DFT results

Task: estimate the PBEsol result for Te2Se7 (P1) (at 1 GPa).
Answer: lattice parameter a 6.637 angstrom, unit-cell edge length b 6.667 angstrom, unit cell dimension c 6.708 angstrom, crystal density 6.013 g cm⁻³, average nearest-neighbor distance ⟨d$_{NN}$⟩ 2.521 angstrom and shortest bond length from Se to its first coordination sphere 2.478 angstrom

Q: What does r²SCAN give for W$_3$GeSi$_5$ (Fmm2, #42) (-1% uniaxial strain along [001])?
A: The lattice parameter a is 4.582 angstrom, the unit-cell edge length b is 13.74 angstrom, the unit cell dimension c is 7.784 angstrom, the crystal density is 10.36 g cm⁻³, the average nearest-neighbor distance ⟨d$_{NN}$⟩ is 2.572 angstrom and the shortest bond length from Si to its first coordination sphere is 2.559 angstrom.